Calculated properties

Compound; Space group; System; Functional; Remark; Energy of substitution [eV]
triclinic Sc₃Te₄; P1̄; iodine replacing tellurium (4-fold site), 1/20 substitution; HSE; doubtful: it includes the strain energy of another functional's geometry; 0.57
TaWS₂Se₂; -; antimony replacing selenium (next to 1 Ta and 2 W) in a sheet, 1/12 substitution; DFT-LDA; doubtful: it includes the strain energy of another functional's geometry; 1.78
tetragonal PdAuAgCu; P4mm; mercury replacing gold, 1/8 substitution; HSE; doubtful: it includes the strain energy of another functional's geometry; 0.20
TaB; Cmcm; Ti substituting for Ta, 1 in 14; BEEF-vdW; doubtful: it includes the strain energy of another functional's geometry; -0.36
monoclinic Ba₂AgIn₂; C2/m; cadmium replacing indium (3-fold site), 1/12 substitution; rev-vdW-DF2; doubtful: it includes the strain energy of another functional's geometry; 0.30
D019 Ti3In; P63/mmc; Ca substituting for In, 1 in 6; r²SCAN; -; 3.35
hexagonal Mo₃VSe₈; P6̄m2; gallium replacing molybdenum (site 2 of 2), 1/9 substitution; DFT-LDA; doubtful: it includes the strain energy of another functional's geometry; 3.94
cubic Pd₁₃Te₃; Fd3̄m; bromine replacing tellurium (site 2 of 2), 1/6 substitution; PET-OMAD-S (machine-learned potential); -; 1.69